{"formula": "HfZr2SnSe8 (hafnium zirconium tin selenide)", "sg": "Cm, no. 8", "case": "constrained to the HfZr2SnS8 lattice", "xc": "rev-vdW-DF2", "near-Fermi-level density of states (DOS, window half-width ≈ 0.4 eV) [states/eV per atom]": 0.174}
{"formula": "Mg14AlSb (magnesium aluminum antimonide)", "sg": "P-6m2, no. 187", "case": "ε_biax = -3.6% in the (10-10) plane", "xc": "BLYP", "near-Fermi-level density of states (DOS, window half-width ≈ 0.4 eV) [states/eV per atom]": 0.369, "half-trace of the in-plane stress tensor (compression negative) [GPa]": -2.695}
{"formula": "NbNi9Al2", "sg": "P4/mmm", "case": "-0.75% uniaxial strain along [100]", "xc": "WC", "remark": "doubtful", "near-Fermi-level density of states (DOS, window half-width ≈ 0.4 eV) [states/eV per atom]": 0.499}
{"formula": "Zr2Ta2TiSe10 (zirconium tantalum titanium selenide)", "sg": "P3m1, no. 156", "xc": "rev-vdW-DF2", "near-Fermi-level density of states (DOS, window half-width ≈ 0.4 eV) [states/eV per atom]": 0.383}
{"formula": "GaIn4As3N8", "sg": "P3m1, no. 156", "xc": "DFT-r2SCAN", "near-Fermi-level density of states (DOS, window half-width ≈ 0.4 eV) [states/eV per atom]": 0.109}
{"formula": "Zn3O4", "sg": "Fd-3m", "case": "on the lattice of Co3O4", "xc": "DFT-PBEsol", "near-Fermi-level density of states (DOS, window half-width ≈ 0.4 eV) [states/eV per atom]": 0.735}
{"formula": "HfNbW2O8", "sg": "C2/m", "xc": "DFT-PBE", "near-Fermi-level density of states (DOS, window half-width ≈ 0.4 eV) [states/eV per atom]": 0.537}
{"formula": "Ge5SnSiC5", "sg": "Pm, no. 6", "case": "-0.5% [010] uniaxial strain", "xc": "DFT-PBEsol", "near-Fermi-level density of states (DOS, window half-width ≈ 0.4 eV) [states/eV per atom]": 0.140, "strain energy Es [meV atom⁻¹]": 0.326, "uniaxial stress σ (positive in tension) [GPa]": -1.337}
{"formula": "Hf2MoMnAl2", "sg": "Amm2", "case": "+2% biaxial strain in the (010) plane, other dimensions held", "xc": "DFT-PBE", "near-Fermi-level density of states (DOS, window half-width ≈ 0.4 eV) [states/eV per atom]": 0.855, "spin polarization ratio near the Fermi energy [%]": -3.45, "largest atomic spin magnetic moment [μ_B]": 2.697, "strain energy Es [meV atom⁻¹]": 13.10, "half-trace of the in-plane stress tensor (compression negative) [GPa]": 6.016}
{"formula": "NbW3Se8 (niobium tungsten selenide)", "sg": "Imm2, no. 44", "case": "-4.5% [001] uniaxial strain", "xc": "GFN1-xTB (tight binding)", "near-Fermi-level density of states (DOS, window half-width ≈ 0.4 eV) [states/eV per atom]": 0.326, "strain energy Es [meV atom⁻¹]": 19.07, "uniaxial stress σ (positive in tension) [GPa]": -7.256}
{"formula": "La-Y-Ru-Sn compound LaYRu6Sn4", "sg": "P6/mmm, no. 191", "xc": "BLYP", "near-Fermi-level density of states (DOS, window half-width ≈ 0.4 eV) [states/eV per atom]": 1.126, "spin polarization ratio near the Fermi energy [%]": -12.61, "largest atomic spin magnetic moment [μ_B]": 0.333}
{"formula": "Pt3Pd5Ge8", "sg": "Pm", "case": "+1% biaxial strain in the (100) plane", "xc": "DFT-r2SCAN", "near-Fermi-level density of states (DOS, window half-width ≈ 0.4 eV) [states/eV per atom]": 0.297}